Calculated properties

- BaRuVO6 (P312, no. 149): r²SCAN average volume per atom 14.4 Å3/atom